DFT results

crystal; symmetry; case; functional; remark; energy of formation [eV/atom]
Zr2N2O; #139; -; LDA; doubtful: it includes the strain energy of another functional's geometry; -2.4
Ta2CSeTe; P3m1; sheet, 1 layer; HSE06+D3(BJ); doubtful: it includes the strain energy of another functional's geometry; -0.6
La4RuCuAu2; #25; -; GGA-PBEsol; -; -0.5
KTlHgSnTe4; I222; -; SCAN; doubtful: it includes the strain energy of another functional's geometry; -0.4
SrCo2GeN; #63; -; PET-OMat-S (machine-learned potential); -; -0.5
CoPd2Al3; #123; -; HSE; doubtful: it includes the strain energy of another functional's geometry; -0.9
Sc3Cu3SiGe2; #189; -; PET-OMAD-S (machine-learned potential); -; -0.7
ordered Rb0.25K0.75Na0.5Li0.5Te; #42; -; HSE; -; -1.1
Zr4GaC; #124; -; LAK; doubtful: it includes the strain energy of another functional's geometry; -0.3
Hf2SSe3; P2/m; -; rVV10; -; -1.4
MoNi2Cu; #123; -; mBEEF; doubtful: it includes the strain energy of another functional's geometry; 0.0
Fr2Sb3; Fmmm; -; HSE; -; -0.4
ordered MoIn0.5Ga0.5O4; #44; -; r²SCAN; -; -2.0
Mg2CdO3; #15; -; PBEsol+D3(BJ); doubtful: it includes the strain energy of another functional's geometry; -2.2
YZr3C2S2; #156; -; HSE; doubtful: it includes the strain energy of another functional's geometry; -1.5
Ag4Zn2Ga5; C2/m; -; HSE; doubtful: it includes the strain energy of another functional's geometry; 0.0
Ta5Mo3; P4/mmm; -; MACE-MPA-0 (machine-learned potential); -; -0.2
W3Ta3Al2; Pmm2; -; MS1; -; -0.1
PtSe2 (platinum diselenide); #166; -; rVV10; -; -0.3
CrRh4; I4/m; -; SevenNet-l3i5 (machine-learned potential); -; -0.1
InSnBi; #156; -; SevenNet-l3i5 (machine-learned potential); -; 0.1
La2CrGa6; #225; -; HSE; "not the ground state; doubtful: it includes the strain energy of another functional's geometry"; -0.6
Ru2Si; C2/m; -; HSE; doubtful: it includes the strain energy of another functional's geometry; -0.5
V3Pd6CuAg2; #65; -; LDA; doubtful: it includes the strain energy of another functional's geometry; -0.2
Rh2AgSn2; P4/mbm; -; r²SCAN+D3(BJ)-ATM; -; -0.4
Cu3Pd3In2SnSb; #6; -; r²SCAN; -; -0.2
VMoC; P3m1; -; SOGGA11; -; -0.5
MnFe5Ni6; #123; -; PET-OMat-S (machine-learned potential); -; -0.1
Ni2Zn3Ge; #227; -; HSE; -; -0.3
HfGe2SiO8; #71; -; GGA-PBEsol; -; -2.4
ordered MnP0.25Sb0.25As0.5; #8; -; r²SCAN; doubtful: this method may have relaxed the cell to another structure than the given one; -0.4
Cd3ZnTe4; I-42m; -; vdW-DF-cx; -; -0.3